Simulation summary

methylated amorphous SiO2 as a model for SiOCH, with 2.8 Si–CH3 nm⁻² and 1.4 OH nm⁻², reaction O-H* + Ru(EtCp)2 → O-Ru(EtCp)* + EtCpH (Ru(EtCp)2 = bis(ethylcyclopentadienyl)ruthenium) at a full inhibitor layer of HCOOH (bound by HCOOH + OH* → CHO2* + H2O; 1.4 per nm²), less one molecule per cell,, surface cell area 1.45 nm², p = 10 Pa / transition-state theory on rev-vdW-DF2//r2SCAN+rVV10 (remark: not checked against measurements; one patch of a glass that a learned potential made; the slab may have a lower form; with estimated vibrations) / E_a(from adsorbed state, 250 °C) in the Arrhenius rate law: 2.29 eV / lg(k/s⁻¹) for the reaction starting from the adsorbed state, 250 °C: -8.9 / log k_b (base 10, backward reaction, s⁻¹) at 250 °C: 7.7 / Arrhenius activation energy for desorption of the gaseous product at 250 °C: 1.28 eV / common logarithm of k_des in s⁻¹ for the volatile product at 250 °C: 6.9 / log10 of the reaction probability per impingement at T = 250 °C: -23.4